Within PBEsol, Ti2Nb2CN3 [Amm2] is found to have a lowest optical-branch frequency at the BZ center (negative for an imaginary mode) of 182.8 cm^-1, a total EPC strength λ of 0.695 and an electronic MFP λe (T = 300 K) of 2.456 nm.